First-principles data

CaBaN4 (space group No. 5), [001]–[010] shear strain: +3% | PBEsol | electronic DOS in a window of about ±0.2 eV centered on the Fermi energy 0.432 states/eV per atom | strain energy per atom 1.602 meV/atom | shear stress σs 1.117 GPa